With derived from G₀W₀@HSE06, we obtain for Ba(BF4)F (Pmn21, #31) a one-shot GW bandgap correction ΔEg on top of HSE06 of 2.71 eV.

With derived from G₀W₀@HSE06, we obtain for ZnAlSbTe (Pmm2, #25) a one-shot GW bandgap correction ΔEg on top of HSE06 of 0.38 eV.

Calculations on GaAl3N4 (Pm, #6) with derived from G₀W₀@HSE06 yield a one-shot GW bandgap correction ΔEg on top of HSE06 of 0.90 eV.

With derived from G₀W₀@HSE06, we obtain for Cs2Th2Se5 (Cmce, #64) a one-shot GW bandgap correction ΔEg on top of HSE06 of 0.53 eV.

Calculations on BeWO4 (beryllium tungstate) (P2/c, #13) with derived from G₀W₀@HSE06 yield a one-shot GW bandgap correction ΔEg on top of HSE06 of 0.94 eV.

Calculations on Y2Si3O9 (P63/mcm, #193) with derived from G₀W₀@HSE06 yield a one-shot GW bandgap correction ΔEg on top of HSE06 of 1.66 eV.

With derived from G₀W₀@HSE06, we obtain for CdAlSbTe (R3m, #160) a one-shot GW bandgap correction ΔEg on top of HSE06 of 0.32 eV.

With derived from G₀W₀@HSE06, we obtain for Zn2Si2AsP3 (C2, #5) a one-shot GW bandgap correction ΔEg on top of HSE06 of 0.30 eV.

Calculations on In3AlP4 (P-43m) with derived from G₀W₀@HSE06 yield a one-shot GW bandgap correction ΔEg on top of HSE06 of 0.24 eV.

With derived from G₀W₀@HSE06, we obtain for Ho2O2Se (I4/mmm, #139) (remark: 4f levels left out) a one-shot GW bandgap correction ΔEg on top of HSE06 of 0.84 eV.

With derived from G₀W₀@HSE06, we obtain for Ca3BN3 (P4/mmm, #123) a one-shot GW bandgap correction ΔEg on top of HSE06 of 0.54 eV.

Calculations on ZnInSbSe (R3m, #160) with derived from G₀W₀@HSE06 yield a one-shot GW bandgap correction ΔEg on top of HSE06 of 0.15 eV.

Calculations on BiAlS3 (P21/m, #11) with derived from G₀W₀@HSE06 yield a one-shot GW bandgap correction ΔEg on top of HSE06 of 0.38 eV.

With derived from G₀W₀@HSE06, we obtain for InNb3O9 (P21, #4) a one-shot GW bandgap correction ΔEg on top of HSE06 of 0.52 eV.

With derived from G₀W₀@HSE06, we obtain for Y2Cl3 (yttrium sesquichloride) (C2/m, #12) a one-shot GW bandgap correction ΔEg on top of HSE06 of 0.44 eV.

Calculations on 8H-silicon carbide with derived from G₀W₀@HSE06 yield a one-shot GW bandgap correction ΔEg on top of HSE06 of 0.57 eV.

Calculations on InGeSe (R-3m, #166) with derived from G₀W₀@HSE06 yield a one-shot GW bandgap correction ΔEg on top of HSE06 of 0.28 eV.

Calculations on Tl2Sr2O5 (Cmc21) with derived from G₀W₀@HSE06 yield a one-shot GW bandgap correction ΔEg on top of HSE06 of 0.58 eV.

Calculations on Ga2Al4O9 (P-3c1, #165) with derived from G₀W₀@HSE06 yield a one-shot GW bandgap correction ΔEg on top of HSE06 of 1.61 eV.

Calculations on chalcopyrite LiGaTe2 (I-42d) with derived from G₀W₀@HSE06 yield a one-shot GW bandgap correction ΔEg on top of HSE06 of 0.58 eV.

With derived from G₀W₀@HSE06, we obtain for MgZn4Te5 (P3m1) a one-shot GW bandgap correction ΔEg on top of HSE06 of 0.50 eV.

Calculations on Rb4HgS3 (Cc, #9) with derived from G₀W₀@HSE06 yield a one-shot GW bandgap correction ΔEg on top of HSE06 of 1.05 eV.

Calculations on BaMo2O6(SeO3) (P21, #4) with derived from G₀W₀@HSE06 yield a one-shot GW bandgap correction ΔEg on top of HSE06 of 1.18 eV.

Calculations on chalcopyrite copper gallium telluride with derived from G₀W₀@HSE06 yield a one-shot GW bandgap correction ΔEg on top of HSE06 of 0.16 eV.